First-principles data

Within transition-state theory on HSE06-D3(BJ)//r2SCAN+rVV10, the reaction N-H* + MoOF4 → N-MoOF3* + HF on a-Si3N4 surface bearing 4.3 NH2 groups and 4.3 NH groups per nm² (1.16 nm² surface unit cell, gas-phase pressure of 10 Pa) (remark: not checked against measurements; its edge-sharing tetrahedra may be unusually reactive; one patch of a glass that a learned potential made; the slab has a lower form; with estimated vibrations) is found to have a −kB d ln k_des/d(1/T) of the gaseous product at 250 °C of 0.44 eV and a log10 k_des (k_des in s⁻¹) for the gaseous product at 250 °C of 10.1.